Computed values

Within r²SCAN, orthorhombic Pd5AuAl6 in Cmmm is found to have an optical reflectivity R at 450 nm of 42 %, an optical reflectivity R at 550 nm of 31 %, an optical reflectivity R at 633 nm of 66 % and an optical reflectivity R at 650 nm of 75 %.
Within r²SCAN, cubic TiAl7 in Fm-3m is found to have a shear modulus G of 34.5 GPa, an elastic modulus of 93.1 GPa, a lateral contraction ratio ν of 0.35, a mass density of 3.10 g/cm3, a modulus of hydrostatic compression of 102 GPa and a Ranganathan–Ostoja-Starzewski anisotropy index of 0.07.